Within N12, a (010)-oriented surface of Cd₅STe₄ (Cm) (9.0 Å thick) (remark: doubtful: it includes the strain energy of another functional's geometry) is found to have a surface energy of 0.2 J/m2.

Within PET-OMAD-S (machine-learned potential), a (11-20)-oriented surface of LaPdAs (lanthanum palladium arsenide) (P6₃/mmc) (6.5 Å thick) is found to have a surface energy of 1.2 J/m2.

Within r2SCAN+SOC, a (010)-oriented surface of Cs₂Pb₂STe₂ (C2/m) (13.1 Å thick) (remark: doubtful: it includes the strain energy of another functional's geometry) is found to have a surface energy of 0.2 J/m2.

A (110)-oriented surface of AuSb (gold antimonide) (Fm-3m) (4.0 Å thick) was studied in DFT (LDA) (remark: doubtful: it includes the strain energy of another functional's geometry), where its surface energy equals 0.9 J/m2.

Within DFT-PBEsol, a (11-20)-oriented surface of RuCo₂Ag intermetallic (P3m1) (5.3 Å thick) is found to have a surface energy of 2.3 J/m2.

Within DFT-r2SCAN, a (001)-oriented surface of Ti₅Nb₂ intermetallic (C2/c) (10.7 Å thick) (remark: doubtful: the cells may differ in a second way, such as a distortion that only some of them made, so their differences needn't come from the stated change) is found to have a surface energy of 2.2 J/m2.

A (100)-oriented surface of La₃B₂N₄ (Immm) (5.4 Å thick) was studied in DFT-HSE06 (remark: doubtful: it includes the strain energy of another functional's geometry), where its surface energy equals 1.3 J/m2.

The (100) surface of Si4CGe3 (I-42m) (13.1 Å film) was studied in PET-OMat-S (machine-learned potential), where its surface energy equals 1.3 J/m2.